DFT results

At the DFT-r2SCAN level, glassy 70.8SiO₂-12.4B₂O₃-16.9ZnO (mol%) (remark: a learned potential made the glass) shows a static k value of 4.858.

At the DFT-r2SCAN level, amorphous Ti75Si13W12 oxide (remark: a learned potential made the glass) shows a static k value of 19.812.

According to DFT-r2SCAN, amorphous Si75H25 at 1.947 g/cm³ (remark: a learned potential made the glass) has a static k value of 10.764.

According to DFT-r2SCAN, glassy 71.8TiO₂-28.2Ta₂O₅ (mol%) (remark: a learned potential made the glass) has a static k value of 25.118.

At the DFT-r2SCAN level, glassy As₄₄Ge₂₆Te₂₁Se₉ (remark: a learned potential made the glass) shows a static k value of 18.477.

At the DFT-r2SCAN level, glassy 73.8ZrO₂-13.3SiO₂-10.3TiO₂-2.6Al₂O₃ (mol%) (remark: a learned potential made the glass) shows a static k value of 20.826.

According to DFT-r2SCAN, glassy Ge₃₂As₁₄Se₅₄ (remark: a learned potential made the glass) has a static k value of 12.121.

According to DFT-r2SCAN, amorphous Hf58Al16La13Ti13 oxide (remark: a learned potential made the glass) has a static k value of 18.962.